Simulation summary

gaseous SnMe3Ph, name: trimethyl(phenyl)tin by G0W0@ωB97X-D3(BJ)//ωB97X-D3(BJ) (remark: not checked against measurements) → EB of occupied level 8 (numbered from the HOMO, degenerate levels grouped) 14.1 eV, EB of occupied level 9 (numbered from the HOMO, degenerate levels grouped) 14.3 eV, EB of occupied level 10 (numbered from the HOMO, degenerate levels grouped) 14.8 eV, EB of occupied level 11 (numbered from the HOMO, degenerate levels grouped) 14.9 eV, EB of occupied level 12 (numbered from the HOMO, degenerate levels grouped) 15.5 eV, EB of occupied level 13 (numbered from the HOMO, degenerate levels grouped) 17.1 eV
gaseous InBr3(SMe2), name: tribromo(dimethyl sulfide)indium by G0W0@ωB97X-D3(BJ)//ωB97X-D3(BJ) (remark: not checked against measurements) → EB of occupied level 8 (numbered from the HOMO, degenerate levels grouped) 14.4 eV, EB of occupied level 9 (numbered from the HOMO, degenerate levels grouped) 15.6 eV, EB of occupied level 10 (numbered from the HOMO, degenerate levels grouped) 16.0 eV, EB of occupied level 11 (numbered from the HOMO, degenerate levels grouped) 16.7 eV, EB of occupied level 12 (numbered from the HOMO, degenerate levels grouped) 21.0 eV, EB of occupied level 13 (numbered from the HOMO, degenerate levels grouped) 23.1 eV
gaseous Al2Cl6, name: aluminium trichloride dimer by G0W0@ωB97X-D3(BJ)//ωB97X-D3(BJ) (remark: not checked against measurements) → EB of occupied level 8 (numbered from the HOMO, degenerate levels grouped) 16.9 eV, EB of occupied level 9 (numbered from the HOMO, degenerate levels grouped) 25.3 eV, EB of occupied level 10 (numbered from the HOMO, degenerate levels grouped) 26.7 eV, EB of occupied level 11 (numbered from the HOMO, degenerate levels grouped) 27.4 eV
gaseous MgCl(SMe), name: chloro(methanethiolato)magnesium by G0W0@ωB97X-D3(BJ)//ωB97X-D3(BJ) (remark: not checked against measurements) → EB of occupied level 8 (numbered from the HOMO, degenerate levels grouped) 24.0 eV, EB of occupied level 9 (numbered from the HOMO, degenerate levels grouped) 24.1 eV
gaseous AlH2(SMe), name: dihydrido(methanethiolato)aluminium by G0W0@ωB97X-D3(BJ)//ωB97X-D3(BJ) (remark: not checked against measurements) → EB of occupied level 8 (numbered from the HOMO, degenerate levels grouped) 20.4 eV, EB of occupied level 9 (numbered from the HOMO, degenerate levels grouped) 24.2 eV
gaseous InMeBr2, name: dibromo(methyl)indium by G0W0@ωB97X-D3(BJ)//ωB97X-D3(BJ) (remark: not checked against measurements) → EB of occupied level 8 (numbered from the HOMO, degenerate levels grouped) 23.3 eV, EB of occupied level 9 (numbered from the HOMO, degenerate levels grouped) 23.7 eV, EB of occupied level 10 (numbered from the HOMO, degenerate levels grouped) 25.6 eV, EB of occupied level 11 (numbered from the HOMO, degenerate levels grouped) 25.6 eV, EB of occupied level 12 (numbered from the HOMO, degenerate levels grouped) 25.6 eV
gaseous ClF3, name: chlorine trifluoride by G0W0@ωB97X-D3(BJ)//ωB97X-D3(BJ) (remark: not checked against measurements) → EB of occupied level 8 (numbered from the HOMO, degenerate levels grouped) 20.4 eV, EB of occupied level 9 (numbered from the HOMO, degenerate levels grouped) 28.1 eV, EB of occupied level 10 (numbered from the HOMO, degenerate levels grouped) 37.3 eV, EB of occupied level 11 (numbered from the HOMO, degenerate levels grouped) 40.6 eV